First-principles data

Formula  Space group  Theory  Result
ZnIn2SnP4  I-42m  HSE06 hybrid DFT  net magnetic moment 0.00 μB per atom
Ti3Co4Ga  R-3m  r2SCAN meta-GGA  bulk modulus 174 GPa